{"compound": "Cs2TeO3", "space_group": "P321", "method": "r2SCAN", "bulk modulus [GPa]": 21}
{"compound": "Cd1 Mg2 Sb2", "space_group": "Ibca", "system": "start: HSE06", "method": "GW (G0W0@HSE06)", "calculated band gap [eV]": 1.2}
{"compound": "Pt2GaGeSe8", "space_group": "C2/m", "method": "r²SCAN+D4", "shear modulus [GPa]": 27, "elastic modulus (E) [GPa]": 69}
{"compound": "La3ScO6", "space_group": "R-3", "method": "r2SCAN", "shear modulus [GPa]": 45, "elastic modulus (E) [GPa]": 121}